formula; space group; method; remark; result
Cr1 N3 Sr2; P-1, no. 2; r2SCAN with spin–orbit coupling; The undoped crystal's own electrons and holes change the coefficient by 10 μV/K or more up to 10¹⁸ per cm³ at 600 K and up to 10¹⁹ at 900 K, and the second set's often at heavier doping and lower temperature too. Those values, of which some even have their sign reversed, hang on the gap, and on giving electrons and holes the same relaxation time. r2SCAN usually makes a gap too narrow. HSE06 gives these bands a gap of 1.94 eV; "Seebeck coefficient at zero doping and T = 600 K -494 uV/K; Seebeck coefficient at zero doping and T = 900 K -391 uV/K"
N-melilite (Y2Si3O3N4); -; r2SCAN; -; "phonon frequency ω of the mode with the highest Raman intensity 735 cm^-1; percentage of the total Raman spectral area in the strongest line 26; Raman efficiency of the strongest peak 54 ×10⁻⁹ per cm per sr; differential Raman cross section per unit volume summed over all lines 210 ×10⁻⁹ per cm per sr; average high-frequency dielectric constant ε_∞ 4.18"